Computed values

| formula | symmetry | functional | result |
|---|---|---|---|
| KBa₂HfTe₅ | Cmcm | r2SCAN+rVV10 | bulk modulus B 28 GPa |
| HfNbCu | P4/nmm | DFT (r2SCAN) | ΔEf -0.10 eV atom⁻¹ |
| Sb2Se3 | Pnma | HSE06+D3 | net magnetic moment μ 0.00 μB/atom |
| ZrMo2N4 | Pnnm | DFT (r2SCAN) | net magnetic moment μ 0.00 μB/atom |
| CdGa2SiN4 | R-3 | DFT (r2SCAN) | shear modulus μ 53 GPa; Young's modulus E 138 GPa |
| Ba₃Pb₃Ti₅SnO₁₈ | Cm | DFT (r2SCAN) | ΔEf -2.81 eV atom⁻¹ |
| Mn3Fe4Co8Ge | Pm-3m | DFT (r2SCAN) | average volume per atom 11.5 Å³ per atom |
| BONH2 | P21/m | HSE06+D3 | theoretical minimum vertical gap between the valence and conduction bands 6.90 eV; density ρ 1.61 g/cm³; signed distance to the hull of all other phases (positive above) 76 meV atom⁻¹ |
| Na9Li3Fe6(PO4)8 | R3 | r2SCAN+U | bulk modulus B 34 GPa |
| KBa₃Hf₂Nb₂O₁₂ | P4/mmm | r2SCAN+rVV10 | average volume per atom 13.8 Å³ per atom |
| Li₄RuH₆ | R-3c | hybrid DFT (HSE06) | theoretical E_gap 3.88 eV |
| Sc7TiNb2N10 | R-3m | DFT (r2SCAN) | ΔEf -2.04 eV atom⁻¹ |